Calculated properties

Au3Nb [R-3m]; PBEsol (remark: doubtful); ρ_calc: 16.34 g cm⁻³